DFT results

NaMgAs in P4/nmm, (101) surface, 11.2 Å film
functional: HSE06@PBE
electron affinity: 4.15 eV

AlAs (aluminium arsenide), (110) surface plane, 8.1 Å film
functional: LDA
electron affinity: 4.46 eV
expt.: AlAs (F-43m): electron affinity 3.5 eV (approximate value)

Sc2AlN3 in I4/mmm, (110) surface plane, 6.6 Å film
functional: rev-vdW-DF2
electron affinity: 3.03 eV

Sn2NBr, 2D sheet
functional: SCAN
electron affinity: 4.81 eV

BiInSe3 in R3m, sheet, 2 layers
functional: PBE0@PBE
remark: doubtful
electron affinity: 4.12 eV

InGaPAs in R3m, (11-20) surface plane, 8.3 Å film
functional: PBE+D3
electron affinity: 3.93 eV

Zn2PI in R3m, 2D sheet, 2 layers
functional: rev-vdW-DF2
remark: doubtful
electron affinity: 3.19 eV

sodalite-type magnesium monoxide, (001) surface plane, 9.4 Å film
functional: HSEsol
electron affinity: 3.42 eV
expt.: MgO (Fm-3m): electron affinity 1 eV

Hg6Si2O7, substitutional Zn on the Hg site (site 2 of 2) in a sheet, 16.7% Zn
functional: PBEsol
electron affinity: 3.64 eV

LaTaO4 (lanthanum orthotantalate) in P2/c, (010) surface plane, 5.7 Å film
functional: PBE0@PBE
electron affinity: 1.24 eV

KSbO2 in C2/c, (001) surface plane, 9.2 Å film
functional: HSE06
electron affinity: 2.17 eV

SnO (tin(II) oxide) in Pmn21, 2D sheet, 1 layer
functional: rev-vdW-DF2
electron affinity: 3.03 eV
expt.: SnO (P4/nmm): electron affinity 3.8 eV (printed film about 4 nm thick, UPS)

KMgSb in P4/nmm, (100) surface plane, 9.7 Å film
functional: vdW-DF-cx
electron affinity: 2.18 eV

SiP, As substituting for P (site 3 of 3) in a sheet, 1 in 18
functional: LDA
remark: doubtful
electron affinity: 4.19 eV

BeF2 (beryllium difluoride) in P6222, (10-11) surface plane, 13.3 Å film
functional: r²SCAN
electron affinity: 2.39 eV

CaSO4 (anhydrous calcium sulfate) in F-43m, (110) surface plane, 6.0 Å film
functional: PBEsol
electron affinity: 2.18 eV